aqueous reaction Si(CH₃)(OH)₂-OSiH₃ + H2O (Si–O cleavage, low-k organosilicate cluster model), with 1 more explicit water, in pure H2O, direct path bypassing any adduct by PBE0-D3(BJ)/SMD//B3LYP-D4 (remark: this method missed its lab check; the change with temperature is unreliable) -> log10 of the Eyring rate constant per bond (s⁻¹) in pure water at 80 °C -6.9, log10 of the Eyring rate constant per bond (s⁻¹) in pure water at 160 °C -4.8